Simulation summary

formula, space group, method, result
tetragonal Ag2CuF4, I4/mmm, r2SCAN+U, E_f -1.43 eV atom⁻¹
Heusler Co2FeSn, -, r²SCAN, cobalt 3d occupation number per atom 7.9; occupied Co 3d band centre relative to E_F -2.53 eV; iron 3d occupation number per atom 6.6; occupied Fe 3d band centre relative to E_F -3.76 eV; tin 5s occupation number per atom 1.4; occupied Sn 5s band centre relative to E_F -9.14 eV
tetragonal Na2CaPaF8, I-4m2, r²SCAN, Pa–F nearest-neighbor distance 2.31 Å; Ca–F nearest-neighbor distance 2.36 Å; Na–F nearest-neighbor distance 2.41 Å
monoclinic Zn2InGa3, C2/m, r²SCAN, mean Zn Bader volume 16.8 Å3; mean In Bader volume 26.3 Å3; mean Ga Bader volume 19.3 Å3
Sr6MnO8, Fm-3m, r2SCAN+U, electron effective mass m_n* (density of states) 1.6 m_e; conduction-band effective DOS at 300 K 4.9e+19 cm^-3; energy of the next same-spin conduction band above the lowest conduction band 0.20 eV; effective mass of a hole (m*_h) 1.7 m_e; m_dh* 3.2 m_e; N_v at 300 K 1.4e+20 cm^-3
LuAlB4, Cmmm, r²SCAN, "optical dielectric constant (real part, 633 nm) -0.15; imaginary permittivity ε″ at 633 nm 11"
rhombohedral K4Ce3AgS8, R-3m, r2SCAN+rVV10, E_f -1.75 eV atom⁻¹
tetragonal SrZnBi2, I4/mmm, r2SCAN+rVV10, Zn–Bi nearest-neighbor distance 2.85 Å; NN Bi–Bi separation 3.21 Å; Sr–Bi nearest-neighbor distance 3.45 Å
BaCuP, P-6m2, r²SCAN, volume-normalized absorption cross section of a small nanosphere in water (400–700 nm) 13 μm²/μm³; volume-normalized absorption cross section of a small nanosphere in water (700–1350 nm) 0.89 μm²/μm³
monoclinic manganese tetraphosphide, C2/c, r²SCAN, NN P–P separation 2.19 Å; Mn–P nearest-neighbor distance 2.23 Å
tetragonal La2MgCu4Zn3, P-4m2, r²SCAN, zinc 3d occupation number per atom 10; occupied Zn 3d band centre relative to E_F -7.35 eV
monoclinic RbYCo2Cl8, C2/m, HSE, largest absolute integrated magnetization in any Co atomic sphere 2.58 μ_B